DFT results

Formula & Space group & System & Theory & Remark & Result \\
\hline
Ta$_3$Mn$_2$ & R$\bar{3}$m, no. 166 & - & SCAN & - & density of states within about 0.2 eV of the Fermi level 0.516 states/eV per atom \\
Pd$_5$Tl & Cmmm, no. 65 & - & PBEsol+SOC & - & density of states within about 0.2 eV of the Fermi level 0.988 states/eV per atom \\
chlorosilane & Cmc2$_1$, no. 36 & under 4 GPa pressure & PBEsol+D3 & without LO-TO splitting & highest zone-center phonon frequency 2292 cm-1 \\
SrCaPt2Ge2Si4 & Amm2 & - & r2SCAN meta-GGA & - & density 6.848 g/cm³; mean distance to the nearest neighbour 2.585 Å; lattice constant a 6.126 Å; lattice constant b 6.125 Å; lattice constant c 10.02 Å; mean distance from Ca to its 17 nearest neighbours 3.321 Å \\